DFT results

HfCrMnO₇ (space group P3̄) (start: r²SCAN) was studied in DFT (r2SCAN), where its r²SCAN bandgap before the G₀W₀ correction equals 2.55 eV.